Within r2SCAN+U, A-site-ordered perovskite CaCu₃Fe₄O₁₂ in No. 204 is found to have a magnetic moment on the copper atom of 0.09 μ_B.
Within HSE06, tetragonal Na₂PRbSe₄ in No. 114 is found to have a calculated Eg (direct) of 2.41 eV and a calculated electronic band gap Eg with SOC included of 2.38 eV.
MnMoF6 in P-1 was studied in r2SCAN+U, where its shortest Mo–F distance equals 1.95 angstrom and its shortest Mn–F distance equals 2.06 angstrom.
monoclinic AgCaSr in No. 12 was studied in r2SCAN, where its reflectivity at 450 nm equals 46 %, its reflectivity at 550 nm equals 72 %, its reflectivity at 633 nm equals 77 % and its reflectivity at 650 nm equals 77 %.